{"formula": "cubic Cu", "sg": "Fm-3m, cubic", "case": "substitutional-interstitial F-H pair (F on the Cu site), 108-site cell, 2.40 Å separation, no common host neighbours, H with 5 Cu neighbours", "xc": "PBEsol on rescaled r²SCAN geometries", "remark": "not checked against measurements", "binding energy (positive for attraction) [eV]": 0.241}
{"formula": "Al", "sg": "Fm-3m", "case": "Si-O pair (Si on Al's site and interstitial O), 108-site supercell, 4.41 Å apart, sharing 1 host neighbour, O beside 4 Al", "xc": "RPBE on rescaled r²SCAN geometries", "remark": "not checked against measurements; takes r2SCAN's k-mesh correction, which is too large for this functional", "binding energy (positive for attraction) [eV]": -0.003}